DFT results

Calculations on ZrV<sub>2</sub>C (zirconium vanadium carbide) [Cmcm] with MACE-MPA-0 (machine-learned potential) yield a shear modulus (VRH average) of 72.38 GPa, an isotropic Young's modulus in the Voigt–Reuss–Hill (VRH) scheme of 192.4 GPa, a Voigt-Reuss-Hill Poisson ratio ν<sub>VRH</sub> of 0.329, a longitudinal sound speed in the polycrystalline material of 6.556 km/s, a transverse wave speed c<sub>T</sub> in a polycrystalline solid of 3.308 km/s and an elastic-constant Debye temperature T<sub>D</sub> of 471.2 K.
Calculations on HgCoC<sub>4</sub>N<sub>4</sub>Se<sub>4</sub> [I-4] (under biaxial strain of -1.6% in the (001) plane) with HSE yield a magnetic moment of 0.21 μB per atom.